Compound  Space group  System  Method  Remark  Result
Ti2V2CN3  Imm2  -  DFT (PBEsol)  -  ΘD (elastic) 921.7 K
Zr2N  I41/amd  -  MS-PBEl  -  average volume per atom 16 Å³ per atom
hexagonal Pd5In  P-6m2  -  r2SCAN+SOC  -  average volume per atom 16 Å³ per atom
trigonal ScKTe2  P-3m1  with the lattice vectors of ScAgTe2  DFT (LDA)  doubtful: the gap is so narrow that the bands may be crossed or inverted  calculated E_gap 0.1 eV